formula  symmetry  theory  result
CoRu  Pm-3m  TPSS  DOS near E_F (about ±0.2 eV) 1.533 states/eV per atom; Fermi-surface average of v_F 3.564 10⁵ m/s; spin polarization around the Fermi energy -34.62 %; maximum local spin moment 1.465 Bohr magnetons
MnGa2SnO6  P-6m2, hexagonal  PBEsol  DOS near E_F (about ±0.2 eV) 0.194 states/eV per atom; maximum local spin moment 3.344 Bohr magnetons